Simulation summary

compound & space group & functional & remark & result \\
\hline
monoclinic Bi$_{4}$Pd$_{2}$Ni & C2/m & r2SCAN & - & intraband plasma frequency 5.43 eV; v$_{F}$,rms 7.33 ×10⁵ m/s; bulk resistivity × electron mean free path 13.2 ×10⁻¹⁶ Ω m²; smallest intraband plasma frequency 4.73 eV; maximum plasma frequency 6.11 eV; ρλ product along the best axis 10.7 ×10⁻¹⁶ Ω m² \\
2H-MoSeS & - & r²SCAN+rVV10 shifted to the HSE06 gap & - & refractive index at 589 nm (E ⊥ c) 5.11; RI at 589 nm (along c) 3.32 \\
monoclinic Ac$_{2}$TlRb$_{3}$O$_{6}$ & C2/m & r²SCAN+SOC & - & valence-band spin splitting 0.00 meV; valence-band spin-splitting coefficient α 0.00 eV Å; spin-orbit-induced spin splitting in the conduction band 0.00 meV; linear spin-splitting coefficient of the conduction band 0.00 eV Å \\
orthorhombic IrW$_{5}$Ta$_{6}$ & Immm & r2SCAN & - & mean Bader basin volume V$_{Bader}$ of Ta 14.2 Å3; mean Bader basin volume V$_{Bader}$ of W 18.6 Å3; mean Bader basin volume V$_{Bader}$ of Ir 21.5 Å3 \\
monoclinic RaTe$_{2}$ & C2/c & r²SCAN+rVV10 & - & Te 5s orbital occupancy per atom 1.9; band center ε_5s − E$_{VBM}$ of occupied Te states -10.30 eV; Te 5p orbital occupancy per atom 4.8; band center ε_5p − E$_{VBM}$ of occupied Te states -1.73 eV \\
tetragonal Ga$_{2}$Pd$_{8}$P & P4/mmm & r2SCAN & - & interband contribution to ε$_{2}$ at 0.5 eV 41; interband contribution to ε$_{2}$ at 0.75 eV 27; interband contribution to ε$_{2}$ at 1 eV 34; interband contribution to ε$_{2}$ at 1.25 eV 45; interband contribution to ε$_{2}$ at 1.5 eV 42; interband contribution to ε$_{2}$ at 2 eV 28 \\
orthorhombic Al$_{6}$Mn$_{6}$Sc & Imm2 & r2SCAN & metallic, and in good metals electrons carry most of the heat & bulk/shear modulus ratio 1.15; longitudinal acoustic velocity 6.59 km/s; shear sound velocity 4.18 km/s; Debye sound velocity v$_{D}$ 4.59 km/s; Debye temperature θ$_{D}$ 553 K; minimum phonon thermal conductivity 1.4 W m-1 K-1 \\
Cs3 S4 Ta1 & Pnma & r²SCAN+SOC & - & valence-band spin splitting 0.00 meV; valence-band spin-splitting coefficient α 0.00 eV Å; spin-orbit-induced spin splitting in the conduction band 0.00 meV; linear spin-splitting coefficient of the conduction band 0.00 eV Å \\